Calculated properties

monoclinic In2AlGa5P6Sb2 [Pm] by HSE06 (remark: doubtful: it includes the strain energy of another functional's geometry) -> energy of mixing from InAl3P3Sb and InGa3P3Sb in the R3m structure 12.82 meV/atom
InAlGa2P3Sb [Pm] by HSE06 (remark: doubtful: it includes the strain energy of another functional's geometry) -> energy of mixing from InAl3P3Sb and InGa3P3Sb in the R3m structure 4.427 meV/atom